Simulation summary

At the HSE06-D3(BJ)//r2SCAN+rVV10 level, the etch step (*N)SiF3 + HF(g) → *NH + SiF4(g) (HF breaking the last Si-N back bond; once the site has reacted with 2 HF; the site also has a dative bond to *NH2) on (10-10)-oriented β-Si<sub>3</sub>N<sub>4</sub> covered by NH<sub>2</sub> and NH species at respective areal densities of 4.5 and 4.5 per nm² (1.32 nm² cell) (remark: not checked against measurements) shows an adsorption energy before reaction (negative if bound) of -0.75 eV, a reaction energy (from the separated reactants to the separated products) of -0.24 eV, a reaction energy (from the separated reactants to the adsorbed products, before desorption) of -1.30 eV and a desorption energy of the gaseous product of 1.06 eV.
According to HSE06-D3(BJ) on r2SCAN+rVV10 geometries, the ZrSSe/SnS<sub>2</sub> heterobilayer (ZrSSe on top, ordered S-Zr-Se from the bottom) at the midpoint between the AbC AcB and AbC BaC stackings (sites lettered from the bottom, anions in capitals, strained to a common lattice) (remark: not checked against measurements; sensitive to the layer spacing, which this method didn't relax) has an energy relative to AbC AcB stacking of 12.17 meV per unit cell.
At the r2SCAN meta-GGA level, a germanium vacancy defect complexed with a carbon atom occupying a silicon lattice site in zinc-blende GeSi (space group F-43m) (an ordered alloy, net spin 1 μB at charge -1 and 0 μB at charge -2) (remark: the same atoms are lower as another defect; such values missed their lab check) shows a relaxation energy (charge -1, from the geometry of charge -2) of 0.14 eV, a Huang Rhys factor (charge -1, from the geometry of charge -2) of 5.9, an effective phonon energy (charge -1, along the -1/-2 configuration coordinate) of 24 meV, a relaxation energy (charge -2, from the geometry of charge -1) of 0.11 eV, a Huang Rhys factor (charge -2, from the geometry of charge -1) of 5.0 and an effective phonon energy (charge -2, along the -1/-2 configuration coordinate) of 21 meV.
At the RPBE//rev-vdW-DF2 level, the step HCOOH* → HCO* + OH* on the (111) surface of rhodium precovered with 1.3 (Cp) per nm² (1.57 nm² cell) shows an activation barrier from the adsorbed reactant of 0.69 eV and a reverse activation barrier from the separately adsorbed products of 0.41 eV.
At the RPBE-D3//r2SCAN+rVV10 level, W(CO)<sub>6</sub> adsorbed on α-cristobalite SiO<sub>2</sub>(101) with 4.9 F per nm² (coverage 0.61 per nm², intact) (remark: not checked against measurements) shows an adsorption energy (negative if bound) of -0.45 eV.
At the ωB97X-D3(BJ) level, an intermediate of the gas-phase ligand exchange IrCl(CO)3 + AlI3 → IrI(CO)3 + AlClI2 (singlet, with both the old and the new bonds, off the path) shows a Ir-Cl distance (bond that the reaction breaks) of 2.44 Å, a Ir-Cl Mayer bond order (bond that the reaction breaks) of 0.45, a Al-I distance (bond that the reaction breaks) of 2.54 Å, a Al-I Mayer bond order (bond that the reaction breaks) of 0.93, a Ir-I distance (bond that the reaction forms) of 2.83 Å and a Ir-I Mayer bond order (bond that the reaction forms) of 0.29.
At the RPBE on r2SCAN+rVV10 geometries level, one Sn atom on suspended single-layer 1H-MoSe<sub>2</sub> with one O substituting for Se on the upper side (remark: not checked against measurements; assumes that the spin changes freely) shows a barrier to pass through the sheet from where it lands (from above) of 4.55 eV and a barrier to pass through the sheet from where it lands (from below) of 4.44 eV.
At the HSE06 hybrid DFT level, interstitial Ti in InAl3As4 (space group P-43m) (an ordered alloy) shows a distance from the Ti atom to its nearest neighbour, As (charge +3) of 2.45 Å, a distance from the Ti atom to its nearest neighbour, Al (charge +2) of 2.71 Å and a distance from the Ti atom to its nearest neighbour, Al (charge +1) of 2.66 Å.